Calculations on a P substitutional on N (PN) in YAl3N4 in Cm (atomically ordered alloy, substitution at the 2a Wyckoff site, 4 neighbouring Al atoms, average site–Al distance 2.02 Å) with DFT-r2SCAN (remark: this charge state isn't settled) yield a r_min(P–N), charge state q = +3 of 1.67 Å, a P off-site displacement, q = +3 of 0.24 Å, a r_min(P–N), charge state q = +2 of 1.74 Å and a P off-site displacement, q = +2 of 0.16 Å. With DFT-r2SCAN, we obtain for a P substitutional on In (PIn) in InAl7N8 in Cm (atomically ordered alloy) a r_min(P–N), charge state q = +2 of 1.69 Å, a P off-site displacement, q = +2 of 0.02 Å, a r_min(P–N), charge state q = 0 of 1.77 Å and a P off-site displacement, q = 0 of 0.10 Å. With DD-RSH-CAM, we obtain for a P substitutional on B (PB) in boron nitride in F-43m a r_min(P–N), charge state q = +2 of 1.62 Å, a P off-site displacement, q = +2 of 0.00 Å, a r_min(P–N), charge state q = 0 of 1.65 Å and a P off-site displacement, q = 0 of 0.31 Å.